Simulation summary

crystal & case & functional & remark & result \\
\hline
the gas-phase ligand exchange BCl3 + SiH2I2 → BCl2I + SiH2ClI & - & PBE0-D3(BJ)//ωB97X-D3(BJ) & not checked against measurements & molar reaction enthalpy Δ$_{r}$H at T = 298 K 16.6 kJ/mol \\
S at the asymmetric Σ75 52.2° GB with planes (3 -4 0)/(2 -11 10) in face-centred cubic Rh & lowest-energy configuration found, 3.69 solute atoms/nm² & RPBE & not checked against measurements & segregation energy from its most stable site in bulk Rh, mean per solute atom (negative if bound) -2.06 eV \\
Si$_{0.5}$Ge$_{0.5}$(100)-(2×1), one H per dimer atom, with 4.9 HCl nm⁻² adsorbed & removal of one surface atom as SiCl3(g), simulation cell with a 1.23 nm² cross-section parallel to the surface & HSE06//r2SCAN+rVV10 & not checked against measurements; a rebuilt layer, which a real surface needn't reach; an upper bound; one random arrangement of the alloy & lowest-energy removal cost among the sites examined, any ligands taken off the surface 2.51 eV \\
the gas-phase dissociative electron attachment e⁻ + B(NMe3) → B⁻ + NMe3 & - & r2SCAN-D4//ωB97X-D3(BJ) & not checked against measurements & thermochemical onset at 0 K 0.53 eV \\
amorphous-phase In$_{2}$O$_{3}$ & In atom (bonded to 6 O at 2.13 to 2.26 Å), pristine, quenched model 4 & DFT (r2SCAN) & such values missed their lab check, which had only other elements; a learned potential made the glass & ¹¹⁵In nuclear quadrupole coupling constant (C_Q) 118 MHz; asymmetry η$_{Q}$ of the quadrupole coupling tensor 0.88 \\
hydroxyl-terminated bixbyite Y$_{2}$O$_{3}$(111) with 3.1 bridging OH groups per square nanometer & Hf atom (in Cl3Hf; bonded to 3 Cl, and to 2 O of the surface) of the adsorbed product of the step O-H* + HfCl4 → O-HfCl3* + HCl, surface concentration Γ = 0.52 nm⁻² & PBEsol ΔSCF on r2SCAN+rVV10 geometries & not checked against measurements; the product may have lower forms; less sure for a transition metal in a compound & Hf 4f7/2 core-level shift with respect to Hf bound to 4 Cl atoms in gaseous HfCl$_{4}$ -3.88 eV \\
gas-phase formation of Y(SiH$_{3}$)Cl$_{2}$ and SiH$_{3}$Cl from YCl$_{3}$ and Si$_{2}$H$_{6}$ by silylation & - & ωB97M-V//ωB97X-D3(BJ) & - & Eckart κ(T) for the highest transition state at T = 100 °C 1; Eckart κ(T) for the highest transition state at T = 200 °C 1; Eckart κ(T) for the highest transition state at T = 300 °C 1; Eckart κ(T) for the highest transition state at T = 400 °C 1 \\
clean Ru(0001) surface & C atom (in CO; bonded to O, and to Ru of the surface) of the adsorbed product of the step Ni(CO)4 → Ni(CO)3* + CO*, surface concentration Γ = 0.99 nm⁻² & RPBE ΔSCF on r2SCAN+rVV10 geometries & its lab check passed, but had no case like this; the product may have lower forms & binding energy of the C 1s photoemission line (zero at the Fermi level, calibrated using one measured line) 285.42 eV \\
amorphous MoO3 with 4.1 OH per nm² (a model of molybdenum's native oxide) & reaction O-H* + MoCl5 → O-MoCl4* + HCl at a full inhibitor layer of 3-hexyne (bound by hexyne + H* → C6H11*; 2.7 per nm²), 1.46 nm² cell & r2SCAN+rVV10 & not checked against measurements; one patch of a glass that a learned potential made; the separated products may be too high & reaction energy from the separated reactants to the separated products 0.27 eV \\
α-Al$_{2}$O$_{3}$ (0001) (hydroxylated, bridging OH: 15.3 nm⁻²) & C atom (bonded to 3 H and Al; one of 2 alike) of intact adsorbed AlHMe2, surface concentration Γ = 0.73 nm⁻² & r2SCAN on r2SCAN+rVV10 geometries & - & atoms-in-molecules (AIM) charge on C in the ground state -0.70 e; atoms-in-molecules (AIM) charge on C with the core vacancy present and its charge counted -1.35 e; gain in QTAIM electron population of the adsorbate due to the core hole (exaggerates the charge transfer) 0.09; spread of the C 1s initial-state shifts across like atoms (highest minus lowest) 0.19 eV \\
polar orthorhombic ZrO$_{2}$ (space group 29) with a cation-site Ce fraction of 9.38% & fully relaxed Zr$_{29}$Ce$_{3}$O$_{64}$ supercell, one special quasi-random structure & r2SCAN+rVV10 & not checked against measurements & one third of the trace of the optical dielectric tensor 5.24 \\
methylated a-SiO$_{2}$ (SiOCH model) with 2.8 Si-CH$_{3}$ and 1.4 OH per nm² & reaction [C5H9O2]* + Ru(tmm)(CO)3 → [C5H9O2]Ru(tmm)(CO)2* + CO (Ru(tmm)(CO)3 = tricarbonyl(trimethylenemethane)ruthenium) at a full inhibitor layer of pivalic acid (bound by tBuCOOH + OH* → C5H9O2* + H2O; 0.7 per nm²), cell footprint 1.45 nm² & optB88-vdW//r2SCAN+rVV10 & not checked against measurements; an unconfirmed saddle; one patch of a glass that a learned potential made; the slab may have a lower form & transition-state energy referenced to the reactants at infinite separation 1.27 eV; ΔE‡ (from the adsorbed state) 2.03 eV \\